Simulation summary

According to PBE, Ba$_2$Ag$_3$P$_2$I (space group R$\bar{3}$m, no. 166) has a ρ of 5.63 g/cm3, a decomposition energy (negative if stable) of 65 meV atom⁻¹ and an atomisation energy per atom of 3.19 eV per atom.